First-principles data

the gas-phase dissociative ionization e⁻ + Y(vinyl)Cl2 → Y(vinyl)Cl⁺ + Cl + 2 e⁻; r2SCAN-D4//ωB97X-D3(BJ) (remark: not checked against measurements); thermochemical threshold at 0 K 11.27 eV
gas-phase dissociative ionization e⁻ + EtCpH → C6H7 (SMILES [CH2]C1=CC=CC1) + CH3⁺ + 2 e⁻, parent molecule: 1-ethylcyclopentadiene; r2SCAN-D4//ωB97X-D3(BJ); thermochemical threshold at 0 K 12.64 eV
gas-phase ion-pair formation e⁻ + ZrCpMe → ZrMe⁺ + Cp⁻ + e⁻; PBE0-D3(BJ)//ωB97X-D3(BJ) (remark: not checked against measurements); thermochemical threshold at 0 K 8.97 eV
the gas-phase ion-pair formation e⁻ + GeMeF → GeMe⁺ + F⁻ + e⁻; B2GP-PLYP-D3(BJ)//ωB97X-D3(BJ) (remark: not checked against measurements); thermochemical threshold at 0 K 9.03 eV